Computed values

Zr(NMe2)4 adsorbed on fluorinated monoclinic HfO2(001), with 7.6 bridging F per nm², coverage 0.95 per nm², intact
functional: ωB97M-V//r2SCAN+rVV10
remark: not checked against measurements; one of several forms of this termination; the surface is metastable, as it has a lower form
adsorption energy, defined as E(adsorbate/surface) − E(surface) − E(free adsorbate): -3.91 eV

amorphous InGaZnO_x (In/Ga/Zn molar ratio 2/1/1), Zn atom (bonded to 4 O at 1.94 to 2.07 Å), pristine, quenched model 5
functional: HSE06 on r2SCAN geometries
remark: such values missed their lab check; a learned potential made the glass
QCC C_Q for Zn-67: 18.9 MHz